{"compound": "Eu3Rh3Sb4", "space_group": "#220", "method": "PBE+U", "volume [Å³/atom]": 25}
{"compound": "GaIn3N6Sc2", "space_group": "#8", "method": "PET-MAD-S 1.6 (machine-learned potential)", "volume [Å³/atom]": 12}